Calculated properties

## Na2TaNbO6 [R3], +2% biaxial strain in the (0001) plane
PBE results
energy relative to the unstrained cell: 8.665 meV/atom
mean in-plane stress, positive in tension: 5.364 GPa